Simulation summary

## bare Pd(111), surface Pd atom (bonded to 9 Pd, and to W of the adsorbate; 0.1 Å above the adsorbate-free surface's top heavy atom; one of 3 alike) beside the adsorbed product of the step WF6 → WF5* + F*, coverage 0.95 per nm²
r²SCAN+rVV10 results
remark: the product may have lower forms
shortest Pd–Pd bond length: 2.70 Å
maximum Pd–Pd bond length: 2.83 Å
interatomic distance of the Pd-W bond (substrate to adsorbate): 2.69 Å